## tetragonal K2PdF4 (potassium tetrafluoropalladate(II)) (P4/mmm)
HSE06 results
calculated widest gap in the density of states around E_F: 3.688 eV
calculated HOMO-LUMO energy gap ΔE_HL: 3.688 eV

## rock-salt magnesium selenide, Bi_Mg defect, 1 of 16 replaced
r²SCAN results
calculated widest gap in the density of states around E_F: 2.406 eV
calculated HOMO-LUMO energy gap ΔE_HL: 0.000 eV
experimental value: undoped MgSe (zincblende, F-43m): band gap = 4.0 eV

## tetragonal Cu2ZnSnS4 (CZTS) (I-42m)
HSE06 results
calculated widest gap in the density of states around E_F: 1.207 eV
calculated HOMO-LUMO energy gap ΔE_HL: 1.207 eV

## SrV2O5 (P21/m)
r2SCAN0 results
remark: doubtful
calculated widest gap in the density of states around E_F: 4.555 eV

## cubic RbK2Bi (Fm-3m), neutral Va_Rb defect, 32-atom supercell
r2SCAN+D3(BJ) results
calculated widest gap in the density of states around E_F: 0.864 eV
calculated HOMO-LUMO energy gap ΔE_HL: 0.000 eV

## InGa6As7 (Imm2), Be substituting for Ga (site 2 of 3), 1 in 12
LDA results
calculated widest gap in the density of states around E_F: 0.271 eV
calculated HOMO-LUMO energy gap ΔE_HL: 0.000 eV

## orthorhombic ordered PbS0.75Se0.25 (Pmmm), neutral S_Se defect, 32-atom supercell
HSE06 results
calculated widest gap in the density of states around E_F: 0.772 eV
calculated HOMO-LUMO energy gap ΔE_HL: 0.772 eV

## V2O3F3 (P1), Nb substituting for V (site 1 of 4), 1 in 12
SOGGA results
calculated widest gap in the density of states around E_F: 1.443 eV
calculated HOMO-LUMO energy gap ΔE_HL: 0.232 eV

## monoclinic Cu2CdSnS2Se2 (C2), As_Se defect, 1 of 8 replaced
HSE06 results
calculated widest gap in the density of states around E_F: 0.629 eV
calculated HOMO-LUMO energy gap ΔE_HL: 0.000 eV

## cubic YAgPd6O8 (Pm-3)
PBE0 results
calculated widest gap in the density of states around E_F: 1.254 eV
calculated HOMO-LUMO energy gap ΔE_HL: 1.254 eV

## orthorhombic TaCl3Br (Immm), Se_Br defect, 1 of 8 replaced
MS1 results
calculated widest gap in the density of states around E_F: 0.692 eV
calculated HOMO-LUMO energy gap ΔE_HL: 0.692 eV

## monoclinic Na2BiSbTe4 (P2/m)
HSE06 results
calculated widest gap in the density of states around E_F: 1.327 eV
calculated HOMO-LUMO energy gap ΔE_HL: 1.327 eV